Computed values

crystal	symmetry	case	functional	remark	result
wurtzite AlN	P63mc	interstitial H atom, charge -1, atom: N with 4 Al at 1.84 to 1.91 Å, 2.3 Å from the defect	r2SCAN meta-GGA	-	Bader charge of N (ground state) -2.38 e; change in the Bader charge of N (from the perfect crystal) 0.02 e
β-Si3N4	-	Si antisite on the N site, net charge -1, at the N lattice position having 3 Si atoms 1.73 to 1.74 Å away	r2SCAN meta-GGA	-	Bader charge of N (mean over 3 atoms 3.2 Å from the defect's centre) -2.32 e; Bader charge of Si (one atom 3.6 Å from the defect's centre) 3.08 e; Bader charge of N (one atom 3.7 Å from the defect's centre) -2.32 e
a-SiO2 (4.1 OH/nm²)	-	N atom (in C6H16N, which has no bond to the surface; bonded to H and 3 C; donating an H bond to O) of reacted NEt3 (turned into C6H16N (with H from the slab, with no bond to the surface)), θ = 0.69 nm⁻²	r²SCAN on r²SCAN+rVV10 geometries	one small patch, and a learned potential made the glass; the surface is metastable, as it has a lower form; other products may be lower	Bader charge of N (ground state) -1.14 e; Bader charge of N (with the core hole, counting its charge) -1.17 e; adsorbate's gain of Bader electrons with the core hole (which overstates the charge transfer) 0.11
hydroxylated monoclinic HfO2(-111) surface (2.3 terminal OH/nm², 2.3 bridging OH/nm²)	-	N atom (bonded to H and 2 C; donating an H bond to O) of intact adsorbed pyrrole, θ = 0.76 nm⁻²	r²SCAN on r²SCAN+rVV10 geometries	-	Bader charge of N (ground state) -1.38 e; Bader charge of N (with the core hole, counting its charge) -1.27 e; adsorbate's gain of Bader electrons with the core hole (which overstates the charge transfer) 0.15
wurtzite GaN	-	N–Sn complex (N_i–Sn_Ga), defect charge of 0	r2SCAN meta-GGA	-	Bader charge of N (one atom 1.0 Å from the defect's centre) -1.19 e; Bader charge of N (one atom 1.5 Å from the defect's centre) -1.19 e; Bader charge of N (one atom 2.4 Å from the defect's centre) -1.59 e; Bader charge of N (one atom 2.5 Å from the defect's centre) -1.61 e; Bader charge of Ga (one atom 2.5 Å from the defect's centre, the lower in value of 2 sorts there) 1.60 e; Bader charge of Ga (one atom 2.5 Å from the defect's centre, the higher in value of 2 sorts there) 1.70 e
bare Ge(100) slab with p(2×2) dimer buckling	-	N atom (bonded to 2 C, and to Ge of the surface) of intact adsorbed pyridine, θ = 0.78 nm⁻²	r²SCAN on r²SCAN+rVV10 geometries	less sure, as electrons probably drifted into a level that the hole pulls down	Bader charge of N (with the core hole, counting its charge) -1.25 e; adsorbate's gain of Bader electrons with the core hole (which overstates the charge transfer) 0.50
(NH2 + H)/Si(100)-(2×1) (one pair per dimer, all NH2 on one side of the row)	-	surface N atom (bonded to 2 H and Si, and to Mo of the adsorbate; 0.1 Å below the adsorbate-free surface's top heavy atom; N-Si 1.80 Å, N-adsorbate Mo 2.35 Å) beside intact adsorbed MoO2Cl2, θ = 0.85 nm⁻²	r²SCAN on r²SCAN+rVV10 geometries	at best metastable, as a reacted form is lower	Bader charge of N (ground state) -1.61 e; Bader charge of N (with the core hole, counting its charge) -1.44 e
SiC	P63mc	N on C's site at the single Shockley stacking fault (3,1) on (0001), 4H polytype, Zhdanov numbers counted towards the Si face, charge +1	r²SCAN (VASP)	-	Bader charge of N (on the site nearest the fault plane) -2.3 e; shortest N-Si distance (on the site nearest the fault plane) 1.908 Å; displacement of N off its site (on the site nearest the fault plane) 0.00 Å; Bader charge of N (far from the fault) -2.3 e; shortest N-Si distance (far from the fault) 1.907 Å; displacement of N off its site (far from the fault) 0.00 Å
monoclinic ZrHfO4	Pc	interstitial N atom, polar orthorhombic phase, Hf and Zr in alternate (001) planes, charge -1, on the O site with 2 Zr at 2.04 to 2.16 Å and 1 Hf at 2.13 Å, atom: N with 1 O at 1.48 Å, 2 Zr at 2.09 to 2.19 Å and 1 Hf at 2.15 Å, part of the defect	r2SCAN meta-GGA	-	Bader charge of N (ground state) -0.92 e
bare Mo(110)	-	N atom (bonded to 2 C and Hf) of intact adsorbed Hf(NMe2)4, coverage 0.89 per nm²	r²SCAN on r²SCAN+rVV10 geometries	the hole is probably overscreened in this small cell; a charge-transfer final state, so the main line may lie higher	Bader charge of N (with the core hole, counting its charge) -1.19 e; adsorbate's gain of Bader electrons with the core hole (which overstates the charge transfer) 0.73
pristine Cu(111)	-	N atom (bonded to H and 2 C) of intact adsorbed imidazole, θ = 1.14 nm⁻²	r²SCAN on r²SCAN+rVV10 geometries	the hole is probably overscreened in this small cell; a charge-transfer final state, so the main line may lie higher	Bader charge of N (with the core hole, counting its charge) -1.24 e; adsorbate's gain of Bader electrons with the core hole (which overstates the charge transfer) 0.73
pristine Ru(0001)	-	N atom (in C2H6N; bonded to 2 C, and to 2 Ru of the surface) of the adsorbed product of the step Ta(NMe2)5 → Ta(NMe2)4* + NMe2*, θ = 0.99 nm⁻²	r²SCAN on r²SCAN+rVV10 geometries	the product may have lower forms	Bader charge of N (ground state) -1.12 e; Bader charge of N (with the core hole, counting its charge) -1.14 e; adsorbate's gain of Bader electrons with the core hole (which overstates the charge transfer) 0.72
orthorhombic Si2N2O	Cmc21	Si monovacancy, charge 0, atom: N with 2 N at 1.30 to 1.33 Å, part of the defect	r2SCAN meta-GGA	the vacancy's electrons may be shared out unevenly	Bader charge of N (ground state) 0.02 e; change in the Bader charge of N (from the perfect crystal) 2.33 e
bare NiSi(010), in the setting Pnma, whose b is the shortest axis	-	N atom (bonded to 2 Si and 2 Ni of the surface) of adsorbed atomic N, coverage 0.89 per nm²	r²SCAN on r²SCAN+rVV10 geometries	the thin slab distorts; the surface is metastable, as it has a lower form	Bader charge of N (ground state) -1.92 e; Bader charge of N (with the core hole, counting its charge) -1.60 e; adsorbate's gain of Bader electrons with the core hole (which overstates the charge transfer) 0.68
bare, unpassivated (100) TiN	-	surface N atom (bonded to 5 Ti, and to Hf of the adsorbate; 0.1 Å above the adsorbate-free surface's top heavy atom) beside the adsorbed product of the step Hf(NMe2)4 → Hf(NMe2)3* + NMe2*, θ = 0.86 nm⁻²	r²SCAN on r²SCAN+rVV10 geometries	the program warned about the relaxation's electronic state; the product may have lower forms	Bader charge of N (ground state) -1.90 e; Bader charge of N (with the core hole, counting its charge) -1.57 e
orthorhombic IrSi	Pnma	interstitial N (N_i) diffusion, N adjacent to 1 Si and 1 Ir at the highest saddle of the three-dimensional diffusion path, with host Si shifted out of lattice positions	r2SCAN meta-GGA	-	Bader charge of N -1.40 e; Bader volume of N 10.4 Å³